{"formula": "hafnium disulfide", "sg": "P21/m", "case": "electrons as charge carriers", "xc": "r²SCAN+SOC", "maximum PF/τ at 300 K with a Seebeck coefficient of at least 100 μV/K in magnitude [×10¹⁰ W/(m K² s)]": 4.6, "maximum PF/τ at 600 K with a Seebeck coefficient of at least 100 μV/K in magnitude [×10¹⁰ W/(m K² s)]": 26}
{"formula": "Sb2O2(SO4)", "sg": "P21212", "case": "p-type carriers", "xc": "HSE06+SOC", "maximum power factor divided by relaxation time at 300 K [×10¹⁰ W/(m K² s)]": 17, "maximum power factor divided by relaxation time at 600 K [×10¹⁰ W/(m K² s)]": 31, "maximum power factor divided by relaxation time at 900 K [×10¹⁰ W/(m K² s)]": 38}
{"formula": "Ca2Al2O5", "sg": "Ima2", "case": "holes", "xc": "r²SCAN+SOC", "maximum power factor divided by relaxation time at 300 K [×10¹⁰ W/(m K² s)]": 8.5, "maximum power factor divided by relaxation time at 600 K [×10¹⁰ W/(m K² s)]": 17, "maximum power factor divided by relaxation time at 900 K [×10¹⁰ W/(m K² s)]": 26}
{"formula": "AgPSe", "sg": "Pnma", "case": "p-type carriers", "xc": "r²SCAN+SOC", "remark": "The undoped crystal's own electrons and holes change the coefficient by 10 μV/K or more up to 10²⁰ per cm³ at 300 K, up to 10²⁰ at 600 K and up to 10²¹ at 900 K, and the second set's often at heavier doping and lower temperature too. Those values, of which some even have their sign reversed, hang on the overlap, and on giving electrons and holes the same relaxation time. r2SCAN can close a real gap. HSE06 gives these bands a gap of 0.02 eV", "maximum power factor divided by relaxation time at 300 K [×10¹⁰ W/(m K² s)]": 4.2, "maximum power factor divided by relaxation time at 600 K [×10¹⁰ W/(m K² s)]": 9.7, "maximum power factor divided by relaxation time at 900 K [×10¹⁰ W/(m K² s)]": 9.0}
{"formula": "ScTaIr2Sb2", "sg": "Pmn21", "case": "electrons", "xc": "HSE06+SOC", "maximum power factor divided by relaxation time at 300 K [×10¹⁰ W/(m K² s)]": 3.8, "maximum power factor divided by relaxation time at 600 K [×10¹⁰ W/(m K² s)]": 12, "maximum power factor divided by relaxation time at 900 K [×10¹⁰ W/(m K² s)]": 21}
{"formula": "Mg2SeS", "sg": "P-4m2", "case": "electrons", "xc": "r²SCAN+SOC", "maximum power factor divided by relaxation time at 300 K [×10¹⁰ W/(m K² s)]": 2.6, "maximum power factor divided by relaxation time at 600 K [×10¹⁰ W/(m K² s)]": 9.7, "maximum power factor divided by relaxation time at 900 K [×10¹⁰ W/(m K² s)]": 21}
{"formula": "CdI2-type magnesium iodide", "case": "p-type carriers", "xc": "r²SCAN+SOC", "maximum power factor divided by relaxation time at 300 K [×10¹⁰ W/(m K² s)]": 9.1, "maximum power factor divided by relaxation time at 600 K [×10¹⁰ W/(m K² s)]": 24, "maximum power factor divided by relaxation time at 900 K [×10¹⁰ W/(m K² s)]": 38}
{"formula": "ZnGa2Te3Se", "sg": "P1", "case": "p-type carriers", "xc": "HSE06+SOC", "maximum power factor divided by relaxation time at 300 K [×10¹⁰ W/(m K² s)]": 5.8, "maximum power factor divided by relaxation time at 600 K [×10¹⁰ W/(m K² s)]": 21, "maximum power factor divided by relaxation time at 900 K [×10¹⁰ W/(m K² s)]": 39}
{"formula": "HgCdS2", "sg": "Pna21", "case": "p-type carriers", "xc": "HSE06+SOC", "maximum power factor divided by relaxation time at 300 K [×10¹⁰ W/(m K² s)]": 9.9, "maximum power factor divided by relaxation time at 600 K [×10¹⁰ W/(m K² s)]": 29, "maximum power factor divided by relaxation time at 900 K [×10¹⁰ W/(m K² s)]": 48}
{"formula": "ScCuSi", "sg": "P-62m", "case": "electrons as charge carriers", "xc": "r²SCAN+SOC", "remark": "The undoped crystal's own electrons and holes change the coefficient by 10 μV/K or more up to 10²¹ per cm³ at 300 K, up to 10²¹ at 600 K and up to 10²¹ at 900 K, and the second set's often at heavier doping and lower temperature too. Those values hang on the overlap, and on giving electrons and holes the same relaxation time. r2SCAN can close a real gap. HSE06 gives these bands no gap", "maximum power factor divided by relaxation time at 300 K [×10¹⁰ W/(m K² s)]": 0.66, "maximum power factor divided by relaxation time at 600 K [×10¹⁰ W/(m K² s)]": 1.1, "maximum power factor divided by relaxation time at 900 K [×10¹⁰ W/(m K² s)]": 0.68}
{"formula": "Mg3Ta2O8", "sg": "C2/c", "case": "p-type carriers", "xc": "HSE06+SOC", "maximum power factor divided by relaxation time at 300 K [×10¹⁰ W/(m K² s)]": 12, "maximum power factor divided by relaxation time at 600 K [×10¹⁰ W/(m K² s)]": 19, "maximum power factor divided by relaxation time at 900 K [×10¹⁰ W/(m K² s)]": 20}
{"formula": "Ag2SnSiS4", "sg": "Pmn21", "case": "holes", "xc": "r²SCAN+SOC", "maximum power factor divided by relaxation time at 300 K [×10¹⁰ W/(m K² s)]": 23, "maximum power factor divided by relaxation time at 600 K [×10¹⁰ W/(m K² s)]": 44, "maximum power factor divided by relaxation time at 900 K [×10¹⁰ W/(m K² s)]": 56}